Crystal & Symmetry & measured & Functional & Remark & Heat of formation [eV atom⁻¹] \\
\hline
Bi$_{2}$CuSr$_{2}$Li & P$\bar{6}$m2, hexagonal & - & DFT-HSE06 & doubtful: it includes the strain energy of another functional's geometry & -0.82 \\
Mg4ZnO5 & R-3m & - & DFT-r2SCAN & - & -2.68 \\
Hf3Al5B & R32 & - & DFT-PBEsol & - & -0.22 \\
Al$_{3}$B$_{2}$Sb$_{5}$ & Imm2, orthorhombic & - & PET-OMat-S (machine-learned potential) & - & 0.18 \\
Pb2Cl5F & I4mm & - & MS2 & doubtful: it includes the strain energy of another functional's geometry & -1.00 \\
Pt$_{2}$SrB$_{2}$C & I4/mmm, tetragonal & - & DFT-PBEsol & - & -0.51 \\
SnZrF6 & Fm-3m & - & DFT-PBEsol & - & -3.18 \\
scandium monoselenide (ScSe) & F$\bar{4}$3m, cubic & - & DFT-HSE06 & doubtful: it includes the strain energy of another functional's geometry & -1.42 \\
CuMoTiHf & F$\bar{4}$3m, cubic & - & MS1 & - & -0.12 \\
SrK2SiS3Se & P1 & - & DFT (LDA) & doubtful: it includes the strain energy of another functional's geometry & -1.39 \\
In4GeP2S & I-42m & - & BLYP & doubtful: it includes the strain energy of another functional's geometry & -0.27 \\
AgSbTe & C2/c, monoclinic & - & revTPSS & doubtful: it includes the strain energy of another functional's geometry & 0.03 \\
Zr$_{2}$HfSe$_{3}$Te$_{3}$ & Cm, monoclinic & - & PET-OMat-S (machine-learned potential) & doubtful: it includes the strain energy of another functional's geometry & -1.10 \\
AgNiZr$_{2}$ & Fm$\bar{3}$m, cubic & - & OFR2 & - & -0.08 \\
HfV2C2N & P3m1 & - & PET-OMat-S (machine-learned potential) & - & -0.85 \\
Hg$_{3}$CdH$_{4}$Br$_{4}$ & P1, triclinic & - & DFT-r2SCAN & - & -0.43 \\
InNa$_{5}$O$_{4}$ & C2/m, monoclinic & - & MACE-MPA-0 (machine-learned potential) & - & -1.44 \\
gallium antimonide (GaSb) & P4$_{2}$/mnm, tetragonal & GaSb (zincblende, F-43m): formation enthalpy -44 kJ/mol, or -0.228 eV/atom (298 K) & DFT-HSE06 & doubtful: it includes the strain energy of another functional's geometry & -0.17 \\
ZnSnS$_{2}$ & C2, monoclinic & - & optB88-vdW & - & -0.66 \\
SnSrS$_{2}$ & P4/mmm, tetragonal & - & DFT-r2SCAN & - & -1.45 \\
SnInMg$_{6}$ & P4/mmm, tetragonal & - & rMS-RPBEl & - & -0.13 \\
monoclinic Ti$_6$MoWGe$_4$ & #12 & - & DFT-r2SCAN & - & -0.51 \\
AgMgBa & P4/nmm, tetragonal & - & DFT-HSE06 & - & -0.19 \\
AlTa$_{2}$ZrC$_{2}$ & P6$_{3}$/mmc, hexagonal & - & DFT-PBEsol & - & -0.72 \\